Computed values

Compound; Space group; Theory; Remark; Energy of formation [eV per atom]
CaScS2; P63/mmc, #194; DFT (r2SCAN); -; -2.2
GaAl2As3; C222, #21; DFT (r2SCAN); -; -0.6
Sr2CaPd3Si6; C2/m, #12; SevenNet-0 (machine-learned potential); -; -0.6
NbCoSi; P4/nmm, #129; DFT (LDA); -; -0.8
Ti2Ag2InGa; P-6m2, #187; DFT (PBEsol); -; -0.1
MgScSe2; R-3m, #166; vdW-DF3-opt2; -; -1.4
GaSeI; C2/m, #12; MS2; doubtful: it includes the strain energy of another functional's geometry; -0.6
KNa2BN2; I4/mmm; PBEsol+D3(BJ); -; -0.8
SnGeSi; P3m1, #156; DFT (LDA); -; 0.1
Sr2AgZn; Amm2; rev-vdW-DF2; -; -0.3
In3AlPAs3; R3m, #160; hybrid DFT (HSE06); -; -0.4
Mg2CdZn3S6; P3m1, #156; DFT (r2SCAN); -; -1.2